Computed values

With RPA@r2SCAN, we obtain for BiYMg2O6 (R3) an energy of formation of -2.53 eV/atom. Calculations on Sn2Nb (P6_422) with hybrid DFT (HSE06) (remark: doubtful: it includes the strain energy of another functional's geometry) yield an energy of formation of -0.14 eV/atom. Calculations on Al4NiCoRu2 (I-4m2) with SevenNet-0 (machine-learned potential) yield an energy of formation of -0.70 eV/atom. Calculations on NiNb (P4/mmm) with LAK yield an energy of formation of -0.05 eV/atom. Experiment gives NiNb (phase not stated) a formation enthalpy of -45.2 kJ/mol. With PET-OMAD-S (machine-learned potential), we obtain for Al4W2NbTa2 (C2/m) an energy of formation of -0.12 eV/atom. Calculations on Be3PbS4 (P-43m) with PET-OMat-S (machine-learned potential) yield an energy of formation of -0.58 eV/atom. Calculations on CdAg2S2 (P2_1/c) with SOGGA yield an energy of formation of -0.17 eV/atom. With PET-MAD-S 1.6 (machine-learned potential), we obtain for Al6PAs5 (R3) an energy of formation of -0.62 eV/atom. Calculations on Cu2GaAlS4 (P1) with hybrid DFT (HSE06) yield an energy of formation of -0.79 eV/atom. Calculations on Ti5Ta3 (R32) with DFT (PBEsol) yield an energy of formation of 0.09 eV/atom. Calculations on Cd3FeLu4 (P4/mmm) with hybrid DFT (HSE06) yield an energy of formation of -0.13 eV/atom. With DFT (PBEsol), we obtain for KHgO (C2/m) an energy of formation of -0.77 eV/atom. Calculations on WCo2Ge2 (I4/mmm) with hybrid DFT (HSE06) yield an energy of formation of 0.51 eV/atom. Calculations on ReSrF6 (R-3m) with DFT (PBEsol) yield an energy of formation of -2.73 eV/atom. With DFT (PBEsol), we obtain for Sc5Sb4Se (I4/m) an energy of formation of -1.13 eV/atom. Calculations on CrTi2Si6 (C222) with DFT (PBEsol) yield an energy of formation of -0.57 eV/atom. With SCAN, we obtain for TaPdF6 (Fm-3m) (remark: doubtful: it includes the strain energy of another functional's geometry) an energy of formation of -2.63 eV/atom. Calculations on C8H10Se4 (P21) with r2SCAN+D3(BJ)-ATM yield an energy of formation of 0.03 eV/atom. Calculations on Ta2Lu3N5O2 (I4/mmm) with hybrid DFT (HSE06) (remark: doubtful: it includes the strain energy of another functional's geometry) yield an energy of formation of -1.83 eV/atom. With r2SCAN-L, we obtain for Sc4InC2Pb (P-6m2) an energy of formation of -0.70 eV/atom. With MACE-MPA-0 (machine-learned potential), we obtain for Ba2IrCuO6 (I4/m) an energy of formation of -1.67 eV/atom. With PET-MAD-S 1.6 (machine-learned potential), we obtain for Mg2K3F7 (I4/mmm) an energy of formation of -3.50 eV/atom. With PET-OMat-S (machine-learned potential), we obtain for LaGe3 (P6_3/mmc) an energy of formation of -0.49 eV/atom. With rVV10, we obtain for C6H12Cl2HgN4S3 (P-1) (remark: doubtful: the cell isn't fully relaxed) an energy of formation of -0.22 eV/atom. Calculations on lithium aluminum selenide (LiAlSe2) (I-42d) with hybrid DFT (HSE06) yield an energy of formation of -1.25 eV/atom. Calculations on Ba4GeBr10 (I4/m) with GAM yield an energy of formation of -1.88 eV/atom. Calculations on NiCo5Mo2 (Amm2) with DFT (PBEsol) yield an energy of formation of -0.10 eV/atom. Calculations on Ta5Pd (P4/mmm) with RPA@r2SCAN yield an energy of formation of -0.08 eV/atom. Calculations on Co3FeSi2 (C2/m) with DFT-LDA (remark: doubtful: it includes the strain energy of another functional's geometry) yield an energy of formation of -0.49 eV/atom. With hybrid DFT (HSE06), we obtain for La2Mg2Sb2P (I4/mmm) an energy of formation of -1.05 eV/atom. With OFR2, we obtain for Pt3PdZr6Ta6 (R3) (remark: doubtful: it includes the strain energy of another functional's geometry) an energy of formation of -0.41 eV/atom. With DFT-LDA, we obtain for InAu2Ag6 (Immm) (remark: doubtful: it includes the strain energy of another functional's geometry) an energy of formation of -0.05 eV/atom.